Simulation summary

Task: estimate the rev-vdW-DF2//r²SCAN+rVV10 result for AlMe2Cl on the clean, unpassivated AlN(10-10) surface (non-dissociative adsorption, θ = 1.08 nm⁻²) (remark: not checked against measurements; at best metastable, as a reacted form is lower in r2SCAN+rVV10).
Answer: adsorption energy referenced to half a gas-phase [AlMe2Cl]2 molecule -2.49 eV

Task: estimate the vdW-DF2 result for AlMe2Cl adsorbed on Mo(110), with half a layer of O in threefold hollows (2×1) (coverage 0.89 per nm², intact) (remark: not checked against measurements; at best metastable, as a reacted form is lower in r2SCAN+rVV10).
Answer: adsorption energy referenced to half a gas-phase [AlMe2Cl]2 molecule -1.02 eV

Task: estimate the HSE06-D3//r²SCAN+rVV10 result for BH3 on OH/H-terminated Si(100)-(2×1), one of each per dimer, with the OH groups all on one side of the dimer row (non-dissociative adsorption, θ = 0.85 nm⁻²) (remark: not checked against measurements).
Answer: E_ad referenced to 0.5 B2H6 -0.11 eV

Q: What does HSE06-D3//r²SCAN+rVV10 give for AlMe3 adsorbed on Ge(110), with one H on each top Ge atom (coverage 0.74 per nm², intact) (remark: not checked against measurements)?
A: The ΔE_ads relative to ½ Al2(CH3)6(g) is -0.07 eV.

Task: estimate the rev-vdW-DF2//r²SCAN+rVV10 result for AlMe2Cl adsorbed on α-cristobalite SiO2(101) with 4.9 Si-H per nm² (coverage 0.61 per nm², intact) (remark: not checked against measurements).
Answer: adsorption energy referenced to half a gas-phase [AlMe2Cl]2 molecule 0.07 eV

Q: What does HSE06-D3//r²SCAN+rVV10 give for AlMe2Cl adsorbed on bare tetragonal SrTiO3(001), TiO2-ended (coverage 0.83 per nm², intact) (remark: not checked against measurements; partly dissociated, with a bond stretched by over 18%; the real surface's reconstruction is left out; at best metastable, as a reacted form is lower in r2SCAN+rVV10)?
A: The adsorption energy referenced to half a gas-phase [AlMe2Cl]2 molecule is -2.43 eV.

Task: estimate the ωB97M-V//r²SCAN+rVV10 result for the reaction GaCH3(g) → GaCH3* (adsorption of a growth species) on GaAs (001) (clean, c(4x4) beta reconstruction) (1.28 nm² simulation cell) (remark: not checked against measurements; includes a rearrangement of the surface).
Answer: E_ads (negative for exothermic adsorption) -1.97 eV

Task: estimate the RPBE on rescaled rev-vdW-DF2 geometries result for atomic C on the Si-terminated tetragonal WSi2(112) surface (1.2 C/nm², most stable site) (remark: the same calculation in rev-vdW-DF2 missed its lab check on pure metals).
Answer: ΔE_ads(C) vs. CH4(g) − 2 H2(g) (< 0 exothermic) 2.44 eV

Q: What does ωB97M-V//r²SCAN+rVV10 give for AlMe2Cl adsorbed on aminated monoclinic HfO2(001), with 3.8 bridging NH2 and 3.8 bridging OH per nm² (coverage 0.95 per nm², intact) (remark: not checked against measurements; the surface is metastable, as it has a lower form)?
A: The adsorption energy referenced to half a gas-phase [AlMe2Cl]2 molecule is -1.49 eV.

Q: What does HSE06-D3(BJ)//r²SCAN+rVV10 give for the reaction GaCH3(g) → GaCH3* (adsorption of a growth species) on H-terminated InP(001)-(2×2) (one H adsorbed on each dimer, 1.39 nm² slab cell) (remark: not checked against measurements)?
A: The E_ads (negative for exothermic adsorption) is -0.96 eV.

Q: What does rev-vdW-DF2 on r²SCAN+rVV10 geometries give for one N2 molecule on free-standing pristine monolayer 1H-MoS2 (remark: r2SCAN+rVV10 missed its lab check on the few such cases measured)?
A: The E_ad at the equilibrium physisorption distance (negative means bound) is -0.091 eV.

Q: What does rev-vdW-DF2//r²SCAN+rVV10 give for the reaction P2(g) → P2* (adsorption of a growth species) on clean GaP(001)-2×4 with mixed dimers (computational cell spanning 2.36 nm^2) (remark: not checked against measurements; a bond of the slab itself opens)?
A: The adsorption energy (negative if bound) is -3.08 eV.